Computed values

formula  space group  case  theory  remark  result
B at the coincidence interface of Rh(111) with N-terminated wurtzite AlN(000-1)  -  one solute atom per 0.75 nm², matched at 4:3 surface cells, rotated by 30°, AlN strained by -0.1% and -0.1%  RPBE  the same calculation in r2SCAN missed its lab check; an idealized interface, with no sites tried inside the AlN  Rice-Wang change in the work of separation per solute atom (negative if embrittling) (solute on the Rh fracture surface) 0.11 eV
orthorhombic B3V2  Cmcm, no. 63  -  HSE06  not checked against measurements  product ρλ of resistivity and mean free path (constant mean free path, along a) 10.3 ×10⁻¹⁶ Ω m²; product ρλ of resistivity and mean free path (constant mean free path, along b) 13.1 ×10⁻¹⁶ Ω m²; product ρλ of resistivity and mean free path (constant mean free path, along c) 8.49 ×10⁻¹⁶ Ω m²; product ρλ of resistivity and mean free path (constant mean free path, averaged over directions) 10.3 ×10⁻¹⁶ Ω m²